First-principles data

Compound & Symmetry & Case & Method & Remark & Result \\
\hline
2H-LiNbS$_2$ & P6$_3$/mmc & -3.6% uniaxial strain along [11-20] & vdW-DF & - & strain energy per atom 11.79 meV atom⁻¹; uniaxial stress σ (positive in tension) -6.467 GPa \\
MnNi$_3$Pt$_3$Ru & P4mm & +3% biaxial strain in the (001) plane & SevenNet-0 (machine-learned potential) & doubtful: it relaxed to a cell whose proportions differ from the given one's by over 8% & strain energy per atom 6.261 meV atom⁻¹; average in-plane stress (tensile positive) 2.777 GPa \\
N$_3$Ti$_2$Zr & P-3m1 & -3% biaxial strain in the (10-10) plane & PET-OMat-S (machine-learned potential) & - & strain energy per atom 29.72 meV atom⁻¹; average in-plane stress (tensile positive) -15.94 GPa \\
Sc2AlIn3N6 & P1 & +1.5% biaxial strain in the (010) plane & CHGNet 0.3.0 (machine-learned potential) & - & strain energy per atom 2.651 meV atom⁻¹; average in-plane stress (tensile positive) 1.909 GPa \\
C$_5$Ta$_3$W$_2$ & R-3m & -1.5% biaxial strain in the (0001) plane & PBEsol & - & strain energy per atom 10.12 meV atom⁻¹; average in-plane stress (tensile positive) -10.17 GPa \\
Sr4ZrTi3O12 & Pmmm & +0.5% biaxial strain in the (010) plane & r²SCAN & - & strain energy per atom 0.591 meV atom⁻¹; average in-plane stress (tensile positive) 1.796 GPa \\
BaO$_6$Ru$_2$Sr & Imm2 & +2% biaxial strain in the (001) plane & SevenNet-l3i5 (machine-learned potential) & - & strain energy per atom 7.822 meV atom⁻¹; average in-plane stress (tensile positive) 4.741 GPa \\
Cd$_2$S$_3$Zn & C2 & +1% biaxial strain in the (001) plane & Stillinger-Weber (force field) & - & strain energy per atom 1.651 meV atom⁻¹; average in-plane stress (tensile positive) 1.144 GPa \\
GeO$_4$Si & P2$_1$ & +2.25% shear strain between [001] and [010] & PET-OMat-S (machine-learned potential) & - & strain energy per atom 1.357 meV atom⁻¹; shear stress τ 1.225 GPa \\
Ge3SiO8 & R-3 & -1.6% uniaxial strain along [1-100] & rigid-ion Morse (force field) & - & strain energy per atom 2.229 meV atom⁻¹; uniaxial stress σ (positive in tension) -5.240 GPa \\
CdHgSTe & R3m & -1.5% biaxial strain in the (0001) plane & PET-OMAD-S (machine-learned potential) & - & strain energy per atom 3.093 meV atom⁻¹; average in-plane stress (tensile positive) -1.135 GPa \\
SSe$_3$W$_2$ & Pmn2$_1$ & -0.75% biaxial strain in the (001) plane & MACE-MPA-0+D3(BJ) (machine-learned potential) & - & strain energy per atom 1.654 meV atom⁻¹; average in-plane stress (tensile positive) -1.770 GPa \\
AuCuSn2 & P-3m1 & +3% uniaxial strain along [0001] & PET-OMAD-S (machine-learned potential) & - & strain energy per atom 5.910 meV atom⁻¹; uniaxial stress σ (positive in tension) 2.962 GPa \\
BaO$_9$Sn$_3$Sr$_2$ & P4/mmm & +2.4% uniaxial strain along [110] & PET-OMAD-S (machine-learned potential) & - & strain energy per atom 5.273 meV atom⁻¹; uniaxial stress σ (positive in tension) 5.153 GPa \\
hexagonal WSi2 & P6222 & +2% biaxial strain in the (11-20) plane & r²SCAN & - & strain energy per atom 17.07 meV atom⁻¹; average in-plane stress (tensile positive) 9.882 GPa \\
Fe5Co4Ni & R-3m & +2.25% biaxial strain in the (0001) plane & MACE-MPA-0 (machine-learned potential) & - & strain energy per atom 15.29 meV atom⁻¹; average in-plane stress (tensile positive) 9.008 GPa \\